First-principles data

Q: What does r2SCAN give for lithium in an interstitial position (Li_i) in cubic CaF2 (remark: this charge state isn't settled)?
A: The shortest Li–F bond length, q = +1 is 2.19 Å.

Q: What does ωB97M-V//r²SCAN+rVV10 with a CCSD(T) cluster correction give for the reaction SiH4(g) + Cl* → H* + SiH3Cl(g) (exchange with a surface group; the two bonds swap partners) at a surface Si atom on fully strained Si0.75Ge0.25(001)-(2×1) on the Si lattice, Cl-covered, in-plane strain −1.0% (lateral cell area of 2.36 nm²) (remark: not checked against measurements; includes a rearrangement after desorption; one random arrangement of the alloy)?
A: The overall activation energy, largest rise from any state to a later one, with desorption included is 1.70 eV.

Q: What does PBE0-D3(BJ)//ωB97X-D3(BJ) give for gaseous In(OSiH3) (name: (siloxo)indium) (remark: not checked against measurements)?
A: The vertical IE is 9.56 eV, the adiabatic IP is 9.13 eV, the vertical electron affinity EA_v is 0.29 eV, the EA_ad is 0.41 eV and the anion VDE is 0.55 eV.

Task: estimate the LAK on r²SCAN geometries result for an O atom (bonded to 1 In and 2 Ga; 2.75 Å from the defect) at an O vacancy (charge +2; the missing O was bonded to 1 In and 2 Ga; nearest metals Ga at 2.1 Å, Ga at 2.3 Å, Ga at 2.5 Å, In at 2.9 Å and Ga at 2.9 Å) in amorphous multicomponent oxide with In, Ga and Zn cations in a mole ratio of 1:4:1 (remark: such values missed their lab check; a learned potential made the glass).
Answer: NQCC C_Q for ¹⁷O 5.97 MHz